Simulation summary

Within B3LYP-D4/C-PCM, the first transition state in the aqueous cleavage of the Ti-O bond of TiF3-OSi(OH)3 (a cluster model of a silicate of Ti) by HF (3 further explicit waters, etchant at 1 mol/L, a path on which the metal first binds the new group; at this point: Ti-F forms and H transfer) is found to have a Ti–O_LG distance (LG: leaving group) of 1.812 Å, an imaginary frequency (absolute value) of 82 cm-1, a length of the partially formed Ti-F bond of 2.946 Å and a forming bond–leaving group bond angle of 73 degrees.